Computed values

Crystal; Symmetry; Method; Volumetric mass density [g cm⁻³]; E_compound − E_competing phases [meV atom⁻¹]; Cohesive energy Ec [eV per atom]; Density of states at the Fermi level [per eV per atom]
orthorhombic Bi₂PbTl₅; Pbam; r2SCAN+rVV10; 11.25; 6; 2.50; 0.33